DFT results

Q: What does r2SCAN give for BeCN2 in I-42d?
A: The heat of formation is -0.6 eV per atom.

Q: What does r2SCAN give for MgHgS₂ in No. 26?
A: The heat of formation is -0.9 eV per atom.

Task: estimate the r2SCAN result for Ba₂RuTlO₆ in No. 225 (remark: not the ground state).
Answer: heat of formation -1.9 eV per atom

Task: estimate the optB88-vdW result for Li3CaRu2Ga6 in R3m (remark: doubtful: it includes the strain energy of another functional's geometry).
Answer: heat of formation -0.3 eV per atom

Task: estimate the r2SCAN result for chalcopyrite CuBTe₂ (remark: doubtful: it includes the strain energy of another functional's geometry).
Answer: heat of formation 0.1 eV per atom

Q: What does r2SCAN+D4 give for Ca₆Mg₂O in No. 225 (remark: doubtful: it includes the strain energy of another functional's geometry)?
A: The heat of formation is -0.7 eV per atom.

Task: estimate the PBEsol result for Ca3MgTe4 in Pm-3m.
Answer: heat of formation -1.4 eV per atom

Task: estimate the PBEsol result for Ta₃GaC₂ in No. 194.
Answer: heat of formation -0.6 eV per atom

Task: estimate the LDA result for ScCuZnAl in No. 216.
Answer: heat of formation -0.4 eV per atom

Task: estimate the r2SCAN+rVV10 result for NaBaAgVSe4 in I-4.
Answer: heat of formation -1.1 eV per atom

Task: estimate the r2SCAN+D3(BJ) result for Sr₄Zn₂SbAsBi₂ in No. 8 (remark: doubtful: it includes the strain energy of another functional's geometry).
Answer: heat of formation -1.0 eV per atom

Q: What does N12 give for Hg₄SSe₂Te in No. 121?
A: The heat of formation is -0.1 eV per atom.

Task: estimate the AM05 result for In₆P₂AsSb₃ in No. 156.
Answer: heat of formation -0.1 eV per atom

Task: estimate the HSE06 result for Zr₂S in No. 164 (remark: doubtful: it includes the strain energy of another functional's geometry).
Answer: heat of formation -1.3 eV per atom

Q: What does PBEsol give for In₄GaAlN₆ in No. 156?
A: The heat of formation is -0.3 eV per atom.

Q: What does PBEsol give for LuRh₃B₂ in No. 191?
A: The heat of formation is -0.7 eV per atom.